DFT results

Crystal & Space group & Case & Functional & Remark & Formation energy [eV/atom] & lab value \\
\hline
V6CrOs5 & Immm & - & DFT (PBEsol) & - & -0.27 & - \\
W$_2$TiSiC$_4$ & P3m1, trigonal & - & DFT (PBEsol) & - & 0.22 & - \\
Ti$_5$TaRu$_6$ & Immm, orthorhombic & - & r²SCAN+SOC & doubtful: it includes the strain energy of another functional's geometry & -0.79 & - \\
ordered Hf$_{0.75}$Zr$_{0.25}$Se$_{0.25}$Te$_{1.75}$ & Cm, monoclinic & - & OFR2 & doubtful: it includes the strain energy of another functional's geometry & -0.99 & - \\
Au$_3$GeSb & P$\bar{1}$, triclinic & - & DFT (PBEsol) & - & 0.03 & - \\
Hf$_2$Te$_3$ & R$\bar{3}$, rhombohedral & - & PET-OMAD-S (machine-learned potential) & - & -0.79 & - \\
V$_2$MoSi & P4$_2$/mmc, tetragonal & - & vdW-DF3-opt2 & doubtful: it includes the strain energy of another functional's geometry & -0.45 & - \\
Pd$_6$ZnSi & I4/mmm, tetragonal & - & rev-vdW-DF2 & doubtful: it includes the strain energy of another functional's geometry & -0.36 & - \\
Mg2NiAl3 & P63/mmc & - & revTPSS & - & -0.22 & - \\
Sn3S4Se2 & R3 & sheet, 1 layer & MS-PBEl & doubtful: it includes the strain energy of another functional's geometry & -0.35 & - \\
Cs$_2$LiMnH$_6$ & P$\bar{3}$m1, trigonal & - & rSCAN & - & -0.29 & - \\
SrPdP & I41md & - & r²SCAN+SOC & doubtful: it includes the strain energy of another functional's geometry & -1.11 & - \\
BaAgVTe$_3$ & P2$_1$/m, monoclinic & - & PET-OMat-S (machine-learned potential) & - & -0.71 & - \\
CoNi$_2$Zn & I4/mmm, tetragonal & - & DFT (r2SCAN) & - & -0.06 & - \\
FeCuO & P4/nmm & - & hybrid DFT (HSE06) & not the ground state; doubtful: it includes the strain energy of another functional's geometry & -0.68 & - \\
BaSr$_8$MgLa$_2$ & Imm2, orthorhombic & - & DFT (PBEsol) & - & 0.12 & - \\
ZrTiWSi$_2$ & Cmmm, orthorhombic & - & PET-OMAD-S (machine-learned potential) & - & -0.75 & - \\
Co$_3$Cu & Pmmn, orthorhombic & - & hybrid DFT (HSE06) & doubtful: the cell isn't fully relaxed & -0.01 & - \\
Ti$_2$Pd$_3$Ag & P4/mmm, tetragonal & - & mBEEF & doubtful: it includes the strain energy of another functional's geometry & -0.49 & - \\
RbAgO$_2$ & Cmcm, orthorhombic & - & DFT (r2SCAN) & - & -0.76 & - \\
Ga$_3$NP$_2$ & Imm2, orthorhombic & - & mBEEF & doubtful: it includes the strain energy of another functional's geometry & -0.37 & - \\
Zr$_3$Ni$_2$Si$_4$ & C2/m, monoclinic & - & hybrid DFT (HSE06) & doubtful: it includes the strain energy of another functional's geometry & -0.93 & - \\
Mn$_2$GeI$_6$ & P$\bar{3}$1m, trigonal & 2D slab, 1 layer & DFT (r2SCAN) & not the ground state; doubtful: it includes the strain energy of another functional's geometry & -0.81 & - \\
WCrB & Immm & - & PET-OMat-S (machine-learned potential) & - & -0.31 & - \\
majindeite (Mg$_2$Mo$_3$O$_8$) & - & - & hybrid DFT (HSE06) & doubtful: it includes the strain energy of another functional's geometry & -2.25 & - \\
BaSr3Zr2S4Te4 & Amm2 & - & DFT (PBEsol) & - & -1.67 & - \\
CaNiIn$_2$ & Cmcm, orthorhombic & - & AM05 & doubtful: it includes the strain energy of another functional's geometry & -0.36 & - \\
barium boride (BaB$_6$) & Pm$\bar{3}$m, cubic & - & DFT (r2SCAN) & - & -0.50 & formation enthalpy -79.6 kcal/mol (298 K) \\
GaGeTe$_3$ & P$\bar{3}$1m, trigonal & - & SCAN+rVV10 & - & -0.09 & - \\
In3AlSb4 & Amm2 & - & DFT (r2SCAN) & - & -0.23 & - \\
Ta$_2$WMo$_2$S$_{10}$ & Cm, monoclinic & 2D slab, 1 layer & rVV10 & - & -0.93 & - \\
K$_2$PdNiH$_6$ & P$\bar{3}$m1, trigonal & - & hybrid DFT (HSE06) & doubtful: it includes the strain energy of another functional's geometry & -0.25 & - \\